Calculated properties

Crystal	Space group	Method	Incompressibility [GPa]
ScZrNi4Al2	P-6m2	PET-OMat-S (machine-learned potential)	132
spinel SnGe2N4	-	PET-MAD-S 1.6 (machine-learned potential)	212
SrRhSn	P4/nmm	DFT (PBEsol)	52
LaZnNiGe2	I-4m2	PET-OMat-S (machine-learned potential)	92
CuNi3V4O14	P1	MACE-MPA-0 (machine-learned potential)	51
ZrW2Mo3N6	P312	MACE-MPA-0 (machine-learned potential)	371
Sc3Pt2Ga3	P-62m	DFT (PBEsol)	109
Ba8N4BrClI2	P2/m	SevenNet-0 (machine-learned potential)	37
CsTiTe2	C2/c	DFT (r2SCAN)	12
RuCo4Si5	Cmmm	PET-OMat-S (machine-learned potential)	205
V3WAl2C2	P3m1	DFT (PBEsol)	193
Li6Ba4TaNbN8	C2	PET-OMAD-S (machine-learned potential)	65